First-principles data

We ran HSE06 hybrid DFT on tetragonal ordered CdTe0.25Se0.5S0.25 (space group No. 121) and found that its calculated direct band gap is 1.51 eV, its calculated Eg (with SOC) is 1.37 eV, its density is 5.40 g/cm^3 and its energy relative to competing phases is 13 meV atom⁻¹.

When tetragonal ordered MgTe0.5Se0.5 (space group No. 122) is calculated with HSE06 hybrid DFT, the calculated direct band gap is 3.27 eV.

We ran HSE06 hybrid DFT on MgAlH5 (space group C2221) and found that its calculated direct band gap is 4.61 eV, its density is 1.51 g/cm^3 and its energy relative to competing phases is 9 meV atom⁻¹.

We ran HSE06+D3 on cubic caesium aluminate (CsAlO2) (space group No. 227) and found that its calculated direct band gap is 6.36 eV, its calculated Eg (with SOC) is 6.35 eV, its density is 4.87 g/cm^3 and its energy relative to competing phases is -157 meV atom⁻¹.